amorphous HfO2 surface bearing 6.7 OH groups per nm², reaction HfCl4 → HfCl3* + Cl* at a full inhibitor layer of methanethiol (bound by MeSH + OH* → CH3S* + H2O; 3.3 per nm²), less one molecule per cell,, surface cell area 1.19 nm², p = 10 Pa | transition-state theory on ωB97M-V//r²SCAN+rVV10 (remark: not checked against measurements; one patch of a glass that a learned potential made; with estimated vibrations) | decadic logarithm of the rate coefficient in s⁻¹ for reaction out of the adsorbed state at 250 °C 5.0